First-principles data

Task: estimate the r2SCAN+rVV10 result for GeSe in #166 (at 600 K).
Answer: median velocity of phonons carrying heat along the worst-conducting direction 1.3 km/s and median heat-carrier lifetime in the least thermally conductive direction 31 ps